Task: estimate the r2SCAN+rVV10 result for Y-substituted Pbca HfO2 (antipolar orthorhombic), Y/(all cations) = 6.25%, compensating O vacancy site fraction = 1.56% (clamped to the polar phase's (111) plane at -1% biaxial strain, in its own lowest orientation, one quasi-random Hf30Y2O63 cell).
Answer: volume per cation site 32.99 Å³ and mean in-plane stress (positive if tensile) -3.5 GPa

Q: What does harmonic transition-state theory on rev-vdW-DF2 give for CHCHCCH* → CHCCHC* + H* on Rh(100) (remark: this method missed its lab check on barriers)?
A: The log10 of the forward rate constant in s⁻¹ (200 °C) is 6.9, the log10 of the forward rate constant in s⁻¹ (300 °C) is 8.0, the log10 of the forward rate constant in s⁻¹ (400 °C) is 8.8 and the log10 of the backward rate constant in s⁻¹ (300 °C, per site at unit coverages) is 7.3.

Q: What does HSE06 hybrid DFT give for a complex of an O-for-P substitution and a Cd-for-Ga substitution in gallium phosphide (charge -1, spin 1/2, about C3v symmetry, nucleus: P with 4 Ga at 2.36 to 2.40 Å, 2.4 Å from the atom with the most spin, mean of 6 alike) (remark: this charge is never the stable one; probably depends on the cell's size)?
A: The net spin on the atom (in its Voronoi cell) is 0.024 electrons, the net s spin on the atom (in its PAW sphere) is 0.003 electrons, the net p spin on the atom (in its PAW sphere) is 0.005 electrons and the net d spin on the atom (in its PAW sphere) is 0.002 electrons.

Q: What does HSE06 hybrid DFT give for a Ba-for-Zr substitution in HZO (space group P-1) (an ordered alloy) (remark: the host's gap may be too narrow)?
A: The transition level above valence band (+4/0) is 0.92 eV, the transition level below conduction band (+4/0) is 4.53 eV, the transition level above valence band (0/-2) is 1.62 eV and the transition level below conduction band (0/-2) is 3.83 eV.